Simulation summary

| Formula | Symmetry | Method | Elastic constant C11 [GPa] | Elastic constant C12 [GPa] | Elastic constant C13 [GPa] | Elastic constant C33 [GPa] | Elastic constant C44 [GPa] |
|---|---|---|---|---|---|---|---|
| CFe₆Hf₃Sn₂ | P3̄m1 | PET-OMat-S (machine-learned potential) | 125.3 | 20.25 | 92.59 | 336.4 | 12.59 |